First-principles data

We ran r2SCAN on YNi4P2 (space group P42/mnm) and found that its net magnetic moment is 0.0 μB per atom.
When RuMnLa3S7 (space group P21, No. 4) is calculated with r2SCAN, the net magnetic moment is 0.0 μB per atom.